a free-standing (0001) film of 6 cation layers cut from hexagonal (P-3m1) La2O3, indexed on a 3.9 × 3.9 × 6.1 Å cell, 2×2 cell, bare, doped with 1 Si for La and 1 N for O per 53 Å² cell, dopants in the second cation layer; r²SCAN+rVV10 (remark: not checked against measurements); solution energy (taking up α-cristobalite and NH3 and giving off hexagonal La2O3 and H2O): 3.206 eV per Si; Δ(E_vac,near − E_vac,far) on doping (faces near to and far from the dopants): 0.40 eV
polar orthorhombic (Pca21) Hf0.5Zr0.5O2 with Al on 3.12% of the cation sites and H on 1.56% of the anion sites, stress-free, one quasi-random Zr16Hf15AlO63H cell; PBEsol (remark: not checked against measurements); lattice parameter a: 5.240 Å; lattice constant b: 5.021 Å; cell parameter c: 5.039 Å